PBEsol predicts that SrTi<sub>2</sub>ZrO<sub>6</sub> (P4/mmm, no. 123) (remark: doubtful) has a net moment of 0.0 μB/atom.